According to DFT-r2SCAN, Zn2CdInGa2 in P4mm (remark: doubtful) has an energy of mixing from ZnInGa and ZnCdGa in the P4/nmm structure of 4.260 meV/atom.